Calculated properties

LDA predicts that trigonal Sn2PbSi [P3m1] (remark: without LO-TO splitting) has a top zone-centre optical mode of 419 1/cm.
Stillinger-Weber (force field) predicts that rhombohedral Cd5S2Se3 [R3m] (+1% biaxial strain in the (0001) plane) has a lowest zone-center optical phonon frequency (negative if imaginary) of 44.42 1/cm.